Q: What does HSE06 give for the (100) surface of HfTiO4 (space group I-4m2) (7.8 Å film)?
A: The ionization energy is 7.88 eV.

Task: estimate the LDA result for the (1 1 0) surface plane of NbP (niobium phosphide) (space group I4₁md) (5.9 Å film).
Answer: work function 4.24 eV

Q: What does PBE give for a (112̄0)-oriented TaPbSe₂ surface (space group P6̄m2) (5.1 Å film)?
A: The work function is 4.34 eV.

Task: estimate the r²SCAN result for neutral Co on the Ti site in TiNbCo₄ (space group F4̄3m) (24-atom cell).
Answer: density of states within about 0.4 eV of the Fermi level 1.229 states/eV per atom, spin polarisation near the Fermi level -15.74 % and largest spin moment on one atom 1.750 μB

Q: What does PBEsol give for Sn₂Ge₃Se₂TeS₂ (space group Cm)?
A: The mean electron mass is 0.16 m_e.

Task: estimate the PBEsol result for a neutral In vacancy in Cu₂InAlO₄ (space group P3̄m1) (32-atom cell).
Answer: largest spin moment on one atom 0.216 μB

Task: estimate the PBE result for a neutral As vacancy (site 1 of 2) in Mg₆As₂BiSb (space group C2) (30-atom cell).
Answer: mean outward shift of the defect site's first shell of neighbours -0.098 Å and largest shift of a host atom 0.275 Å

Q: What does LDA give for Sn4PbGeTe6 (space group C2/m)?
A: The energy of mixing from Sn2GeTe3 and Sn2PbTe3 in the P-3m1 structure is 6.680 meV/atom.